We ran DFT (PBEsol) on MnCs₂Cl₄ in C2/m and found that its largest spin moment on one atom is 4.337 μB. In the lab, MnCs2Cl4 (α (low-temperature, K2NiF4 type), I4/mmm) shows an ordered moment of 4.9 μB (for Mn, 4.2 K, neutron diffraction).
We ran DFT (r2SCAN) on neutral antisite vanadium on the calcium sublattice in VCa₂O₃ in Immm (36-atom simulation cell) and found that its net spin moment of the cell is 3 μB and its largest spin moment on one atom is 2.357 μB.